First-principles data

An O atom (bonded to 2 Ga and 1 Zn at 1.84 to 2.04 Å) in amorphous InGaZnO4 of low density (4.75 g/cm³) (defect-free, quenched sample 2) was studied in LAK on r²SCAN geometries (remark: such values missed their lab check; a learned potential made the glass), where its ¹⁷O quadrupolar coupling constant C_Q equals 5.10 MHz.